Simulation summary

amorphous TiO2 with 4.1 OH/nm², reaction HfCp2Me2 → Hf(C5H5)2Me* + Me* (HfCp2Me2 = bis(cyclopentadienyl)dimethylhafnium), 1.46 nm² surface unit cell / HSE06-D3(BJ)//r2SCAN+rVV10 (remark: r2SCAN+rVV10 missed its lab check on barriers; a lower path may exist; one patch of a glass that a learned potential made) / activation energy E_a referenced to the adsorbed state 0.69 eV / E_TS relative to the separated reactants -0.68 eV
intermetallic Al3Zr (space group I4/mmm), antisite mixing between the sublattices, Strukturbericht D023, LRO S = 0.49 vs. 1 for complete order and 0 for random site occupancy / PBEsol (remark: a cell changed shape, which a film might not allow) / crystal density 4.05 g/cm3 / volume change relative to the perfect crystal with the same number of lattice sites (uncertainty at least 0.5 percentage points) 3.6 %
amorphous In-Ga mixed oxide with a molar In-to-Ga ratio of 1:5, Ga atom (bonded to 4 O; to 5 O without the defect; 2.18 Å from the defect) at an O vacancy holding one H (charge +1; as H on metal; the missing O was bonded to 3 Ga; nearest metals Ga at 1.8 Å, Ga at 1.8 Å, Ga at 2.2 Å, Ga at 3.5 Å and Ga at 3.9 Å) / LAK on r2SCAN geometries (remark: such values missed their lab check; a learned potential made the glass; the sign means little, as η is near 1) / ⁷¹Ga NMR quadrupolar coupling parameter C_Q 10.7 MHz
vapor-phase ligand metathesis of WF6 with SiCl4 giving WClF5 and SiCl3F / r2SCAN-D4//ωB97X-D3(BJ) (remark: not checked against measurements) / reaction enthalpy ΔH_r (298 K) -15.5 kJ mol⁻¹
substrate-free ZrO2 film with a thickness of 8 cation layers, cut parallel to the (011) plane of the polar Pca21 crystal, polarization along c, H2O adsorbed on both sides, 1 per side per 38 Å² surface cell / r2SCAN+rVV10 (remark: not checked against measurements; it may have no barrier to the lower form; only metastable) / avg. cation Bader charge, cation layer no. 7 from positive polar face 2.67 e / avg. cation Bader charge, cation layer no. 8 from positive polar face 2.66 e
an isolated pair of neutral Ga and Ag atoms, lowest electronic state found, relative to the separate atoms / scalar-relativistic CCSD(T) (remark: not checked against measurements) / interatomic potential at 2.2 Å -1.643 eV
the reaction cyclo[CH(SiI3)CHCHCHCH]* → cyclo[CH(SiI2)CHCHCHCH]* + I* on Si-terminated C54-TiSi2(111) / rev-vdW-DF2 (remark: the barrier may be too low, as DFT didn't follow the whole path) / I-Si bond length in the transition state (breaking bond) 3.13 Å / absolute value of the transition-state imaginary frequency, frozen slab 22 cm⁻¹ / net atomic Bader charges summed over the adsorbate in the transition state -0.58 e / ZPE correction to the forward barrier -0.04 eV
reaction NiCl* → Ni* + Cl* on Al/Ni-terminated NiAl(110) precovered with 7.5 AlCl per nm², 0.94 nm² surface supercell / r2SCAN+rVV10//rev-vdW-DF2 (remark: the same calculation in rev-vdW-DF2 missed its lab check on clean surfaces' barriers; the layer rearranges into a higher form than its reference, and a lower one may exist; the barrier may be far too high, as the top wasn't joined to the reactant; no saddle, as the path falls straight to the products) / E_max(proposed path) − E(adsorbed reactant) 0.63 eV
gaseous ZnEtI, name: ethyliodozinc / CCSD(T)//ωB97X-D3(BJ) / VIE 9.49 eV
one copper atom replacing aluminum in the uppermost plane of the aluminum-terminated (001) face of theta-CuAl2 / RPBE on rescaled rev-vdW-DF2 geometries (remark: the same calculation in rev-vdW-DF2 missed its lab check on pure metals) / substitution energy E_sub (Cu on the Al site, elemental solid reference states) 0.19 eV / segregation energy relative to the equivalent site 4.7 Å below the surface (negative if this site is favored) -0.06 eV
AlB2-type YSi2, crystal structure from r2SCAN / PBEsol (remark: the lattice has imaginary phonons at 295 K in one or more functionals) / a-axis ρ₀λ figure of merit in the constant-mean-free-path approximation 6.78 ×10⁻¹⁶ Ω m² / product of bulk resistivity and electron mean free path for current along c, with constant mean free path 12.2 ×10⁻¹⁶ Ω m² / resistivity × mean free path (constant MFP, based on direction-averaged conductivity) 7.95 ×10⁻¹⁶ Ω m²
InGaZnO4 in a low-density amorphous state at 5.24 g/cm³, O atom (neighbours Ga at 1.88 Å (which has 5 O), Zn at 1.88 Å (3 O), In at 2.13 Å (5 O); 2.53 Å from the defect) at an O vacancy holding two H (charge +1; as two H on metals; the missing O was bonded to 2 Ga and 2 Zn; nearest metals Ga at 1.8 Å, Zn at 2.1 Å, Ga at 2.7 Å, Zn at 3.0 Å and Zn at 3.6 Å) / HSE06 on r2SCAN geometries (remark: a learned potential made the glass; the structure isn't a minimum in HSE06; this form is never the stable one in HSE06) / one-third of the trace of the ¹⁷O hyperfine tensor -31.0 MHz / ¹⁷O hyperfine tensor eigenvalue closest to zero 0.0 MHz / intermediate-magnitude principal component of the oxygen-17 hyperfine interaction 1.0 MHz / largest-magnitude principal value of the ¹⁷O hyperfine tensor -95.0 MHz
acetone adsorbed on hydroxylated monoclinic HfO2(-111), with 2.3 terminal OH and 2.3 bridging OH per nm², molecularly adsorbed at 0.76 per nm² / HSE06-D3//r2SCAN+rVV10 (remark: not checked against measurements; a bond of the surface opens) / binding energy to the surface (negative if bound) -1.30 eV
amorphous In-Ga-Zn oxide (In:Ga:Zn = 5:1:3), O atom (bonded to 2 In and 2 Zn; 2.49 Å from the defect) at an O vacancy (charge +2; the missing O was bonded to 2 In and 2 Zn; nearest metals In at 2.4 Å, Zn at 2.5 Å, Zn at 2.5 Å, In at 2.7 Å and Zn at 3.0 Å) / r²SCAN (remark: such values missed their lab check; a learned potential made the glass) / ¹⁷O quadrupole coupling C_Q (eQV_zz/h) -2.31 MHz / quadrupolar asymmetry 0.17
adsorbate-free β-Si3N4(0001), O atom (in CH3O; bonded to C, and to Si of the surface) of reacted MeOH (split into CH3O (on Si) and H (on N)), at a coverage of 0.67/nm² / r2SCAN ΔSCF on r2SCAN+rVV10 geometries (remark: not checked against measurements; the surface is metastable, as it has a lower form; other products may be lower) / shift in oxygen 1s binding energy from that of oxygen bonded to hydrogen and carbon in methanol vapour -1.79 eV / initial-state part of the O 1s shift (relative to O bonded to H and C in gaseous MeOH) 0.41 eV / final-state (screening) part of the O 1s shift (relative to O bonded to H and C in gaseous MeOH) -2.20 eV
SiO2(101) surface (α-cristobalite) bearing 4.9 OH/nm² as single silanols, reaction O-H* + SiMe3Cl → O-SiMe2Cl* + CH4 (first ligand exchange), surface cell area 1.63 nm² / transition-state theory on ωB97M-V//r2SCAN+rVV10 with a CCSD(T) cluster correction (remark: r2SCAN+rVV10 missed its lab check on barriers; a lower path may exist; other bonds change too) / decadic logarithm of the rate per available site in 1/s, from the gas phase over the barrier, at 1 Torr and 100 °C -19.8 / decadic logarithm of the rate per available site in 1/s, from the gas phase over the barrier, at 1 Torr and 200 °C -15.5 / decadic logarithm of the rate per available site in 1/s, from the gas phase over the barrier, at 1 Torr and 300 °C -12.7 / decadic logarithm of the rate per available site in 1/s, from the gas phase over the barrier, at 1 Torr and 400 °C -10.7 / common logarithm of the rate constant in s⁻¹ for the adsorbed reactant to cross the barrier at 100 °C -14.7 / common logarithm of the rate constant in s⁻¹ for the adsorbed reactant to cross the barrier at 200 °C -9.1
vacant N site near the junction of Si3N4 with the (001) surface of Si, d = 3.7 Å from interface 1 into a-Si3N4, local coordination 3 × Si / HISS (remark: one site in one model; the same calculation in HSE06 missed its lab check) / +1/0 trap level above the silicon valence band edge 0.79 eV / 0/-1 trap level above the silicon valence band edge 0.99 eV
loss of one H atom from adsorbed CHC to the surface, forming C2* and H*, on Al-terminated RuAl(100) / rev-vdW-DF2 / C-H bond length in the transition state (breaking bond) 1.88 Å / absolute value of the transition-state imaginary frequency, frozen slab 559 cm⁻¹ / net atomic Bader charges summed over the adsorbate in the transition state -2.49 e / ZPE correction to the forward barrier -0.12 eV
gas-phase ion-pair formation e⁻ + Fe(allyl)2 → Fe(allyl)⁺ + allyl⁻ + e⁻ / B2GP-PLYP-D3(BJ)//ωB97X-D3(BJ) (remark: not checked against measurements; a ground state's spin is unsure) / thermodynamic threshold energy at 0 K 9.47 eV
dissociation step *IrH(PF3) → *IrH + *PF3 on the (111) facet of Ir / rev-vdW-DF2 (remark: this method puts whole depositions too far uphill) / reaction energy E_rxn, non-interacting separate adsorbates 0.03 eV
the reaction SiN(CH3)2* + H* → HN(CH3)2* + Si* on Ni-terminated δ-Ni2Si(100) (axes b < a < c) / optB88-vdW//rev-vdW-DF2 (remark: the same calculation in rev-vdW-DF2 missed its lab check) / ΔE‡ from the separately adsorbed reactants 1.62 eV
a-InGaZnO (In:Ga:Zn = 1:3:6), Ga atom (bonded to 4 O at 1.81 to 1.91 Å), defect-free, melt-quenched sample 1 / LAK on r2SCAN geometries (remark: such values missed their lab check; a learned potential made the glass) / ⁷¹Ga NMR quadrupolar coupling parameter C_Q -16.0 MHz
polar orthorhombic (Pca21) ZrO2 with Ti on 6.25% of the cation sites, (111) film at -2% biaxial strain, one quasi-random Zr30Ti2O64 cell, uniform polarization reversal with the polar and spacer layers swapping roles / LDA (remark: the same calculation in r2SCAN+rVV10 missed its lab check; real films switch at far lower fields) / forward intrinsic coercive field (maximum-slope estimate from the switching path) 9.1 MV/cm / intrinsic coercive field for backward switching, from the steepest slope of the energy path 9.1 MV/cm
gas-phase dissociative ionization e⁻ + GeMe2I2 → GeMeI2⁺ + CH3 + 2 e⁻ / CCSD(T)//ωB97X-D3(BJ) (remark: not checked against measurements) / thermodynamic threshold energy at 0 K 10.40 eV